Computed values

MgLaSn (P63/mmc), Bi substituting for Sn, 1 in 12; DFT (r2SCAN); energy of substitution -0.13 eV
Al1 As2 In5 P4 (Pm), P-site Te (site 3 of 4), 1 of 16 replaced; SG4 (remark: doubtful: it includes the strain energy of another functional's geometry); energy of substitution 0.58 eV
rock-salt quicklime (Fm-3m), Ca-site Ag, 1 of 27 replaced; BLYP (remark: doubtful: it includes the strain energy of another functional's geometry); energy of substitution 6.48 eV
Al6 Ga2 Sr1 (P4/mmm), Al-site Ni (site 2 of 3), 1 of 24 replaced; MACE-MPA-0 (machine-learned potential); energy of substitution -0.74 eV
cesium sodium iron chloride (Cs2NaFeCl6) (I4/mmm), Cl-site S, 1 of 18 replaced; DFT (r2SCAN); energy of substitution 2.66 eV
barium zinc pyrophosphate (BaZnP2O7) (P-1), Zn-site Sb, 1 of 4 replaced; WC (remark: doubtful: it includes the strain energy of another functional's geometry); energy of substitution 3.33 eV
Ge1 Hf1 Mo1 (P31m), Hf-site W, 1 of 9 replaced; hybrid DFT (HSE06); energy of substitution 1.67 eV
InGa5Sb6 (P-4m2), Al substituting for Ga (site 3 of 3), 1 in 10; DFT (r2SCAN); energy of substitution -0.05 eV
Y8ZnAs3Te4 (R-3m), Al substituting for As, 1 in 6; r2SCAN+rVV10; energy of substitution 3.62 eV
Ba5Bi2P (P-1), Se substituting for P, 1 in 4; DFT (r2SCAN); energy of substitution -1.48 eV
Sn2 Sr1 Te3 (Pmc2_1), Sn-site In (6-fold site), 1 of 8 replaced; N12 (remark: doubtful: it includes the strain energy of another functional's geometry); energy of substitution 0.26 eV
Hg1 Mg1 Se3 Zn1 (P3m1), Hg-site Tl, 1 of 4 replaced; PET-OMat-S+D3(BJ) (machine-learned potential); energy of substitution 0.37 eV
Al1 Ga5 N6 (Pmm2), Ga-site Hg (site 1 of 3), 1 of 20 replaced; SOGGA11 (remark: doubtful: it includes the strain energy of another functional's geometry); energy of substitution 5.17 eV
Ca1 Ga1 Pd1 Sr1 (C2), Ga-site In, 1 of 7 replaced; MS-PBEl (remark: doubtful: it includes the strain energy of another functional's geometry); energy of substitution 0.15 eV
alpha-copper indium diselenide, In-site Hf, 1 of 8 replaced; hybrid DFT (HSE06) (remark: doubtful: it includes the strain energy of another functional's geometry); energy of substitution -0.11 eV
Ba2 Ge1 P2 (P2_1/c), Ge-site Sn, 1 of 8 replaced; optPBE-vdW (remark: doubtful: it includes the strain energy of another functional's geometry); energy of substitution 0.31 eV